- Cu self-diffusion along the coherent interface of Cu(111) with two sheets of h-BN, matched at 1:1 surface cells, rotated by 0°, BN strained by 0.7% and 0.7%: rev-vdW-DF2 (remark: the same calculation in r2SCAN missed its lab check; an idealized interface) Evf of Cu 0.84 eV, Cu self-interstitial formation energy 1.18 eV